Simulation summary

crystal  symmetry  functional  nearest neighbours (Sc–C) [Å]  nearest neighbours (Gd–C) [Å]  nearest neighbours (Sc–Ge) [Å]
Gd2Sc2Ge2C  I4/mmm  DFT (r2SCAN)  2.20  2.52  2.98